Computed values

a Si dangling bond (backed by three Si) with added O near the interface of HfSiO4 on Si(001), 0.6 Å into the Si from interface 2, the lower (001) face of Si against HfSiO4; HSE (remark: one site in one model; the site was built around H, so may be tight; a lower structure may be missing; the defect moves or rebonds away from this site; not checked against measurements); binding energy (positive if bound) relative to a free O atom (charge 0 before and after) 4.54 eV
Si dangling bond (backed by two Si and one Ge) with added O near the interface of SiO2 on Si0.5Ge0.5(001) strained to Si, at a depth of 0.8 Å in the Si0.5Ge0.5 from interface 2; HSE (remark: one site in one model; the site was built around H, so may be tight; a lower structure may be missing; the passivant also bonds to other atoms; not checked against measurements); binding energy (positive if bound) relative to a free O atom (charge -1 before and after) 6.06 eV; binding energy (positive if bound) relative to a free O atom (Fermi level at the VBM of Si0.5Ge0.5) 5.65 eV; binding energy (positive if bound) relative to a free O atom (Fermi level at mid-gap of Si0.5Ge0.5) 6.02 eV; binding energy (positive if bound) relative to a free O atom (Fermi level at the CBM of Si0.5Ge0.5) 6.06 eV
V_N–O complex near the Si(001)/Si2N2O interface, z = 0.2 Å into Si, with z = 0 at interface 1; HSE (remark: one site in one model; the defect moves or rebonds away from this site; not checked against measurements); binding energy (positive if bound) relative to a free O atom (charge +1 before and after) 7.80 eV; binding energy (positive if bound) relative to a free O atom (Fermi level at the VBM of Si) 7.80 eV; binding energy (positive if bound) relative to a free O atom (Fermi level at mid-gap of Si) 7.80 eV